DFT results

r2SCAN+rVV10 with HSE06 band edges predicts that a LaSF(101) (P4/nmm)/CoAsS(010) (Pca21) heterostructure, coincidence cell 3 has a valence offset (film less substrate) of -0.857 eV and a conduction offset (film less substrate) of -0.288 eV.

r2SCAN+rVV10 with HSE06 band edges predicts that Pnma Ca2SiO4(010) on P42/nmc ZrO2(100) has a valence offset (film less substrate) of -0.574 eV and a conduction offset (film less substrate) of -0.336 eV.

r2SCAN+rVV10 with HSE06 band edges gives a SrSe(100) (Fm-3m)/TiO2(100) (P42/mnm) heterostructure a valence offset (film less substrate) of 2.20 eV and a conduction offset (film less substrate) of 1.77 eV.

r2SCAN+rVV10 with HSE06 band edges predicts that a BaHfN2(001) (P4/nmm)/NaYS2(10-14) (R-3m) heterostructure has a valence offset (film less substrate) of 0.540 eV and a conduction offset (film less substrate) of -0.500 eV.

r2SCAN+rVV10 with HSE06 band edges predicts that Pbcn MgNb2O6(010) on P2/c ZnWO4(010) has a valence offset (film less substrate) of 0.139 eV and a conduction offset (film less substrate) of 0.974 eV.

r2SCAN+rVV10 with HSE06 band edges gives a HfO2(111) (Fm-3m)/SrIn2P2(0001) (P63/mmc) heterostructure a valence offset (film less substrate) of -3.36 eV and a conduction offset (film less substrate) of 1.07 eV.

r2SCAN+rVV10 with HSE06 band edges predicts that a LaGaO3(001) (Pnma)/CuGaS2(110) (I-42d) heterostructure has a valence offset (film less substrate) of -2.66 eV and a conduction offset (film less substrate) of 0.657 eV.

r2SCAN+rVV10 with HSE06 band edges gives a ZrSe2(0001) (P-3m1)/Sb2Te3(0001) (R-3m) heterostructure a valence offset (film less substrate) of -0.508 eV and a conduction offset (film less substrate) of 0.126 eV.